tetragonal LaMg2Ag4 (space group I4/mmm); DFT (PBEsol); shear modulus (Hill average): 27.78 GPa; Young's modulus (Hill average): 74.09 GPa; elastic constant C11: 122.1 GPa; elastic constant C12: 67.50 GPa; elastic constant C13: 40.95 GPa; elastic constant C33: 126.0 GPa
tetragonal K2SeCl4 (space group I4/mmm); WC (remark: doubtful); hole mass (harmonic mean over directions): 5.176 m_e
MgHgS2 (space group Cm); PET-OMAD-S (machine-learned potential); volume: 21.6 Å³/atom
orthorhombic InAlS2 (space group Ima2); DFT (PBEsol); hole mass (harmonic mean over directions): 0.499 m_e; shear modulus (Hill average): 22.01 GPa; Young's modulus (Hill average): 54.70 GPa; Poisson's ratio (Hill average): 0.243; longitudinal speed of sound in a polycrystal: 4.178 km/s; transverse speed of sound in a polycrystal: 2.435 km/s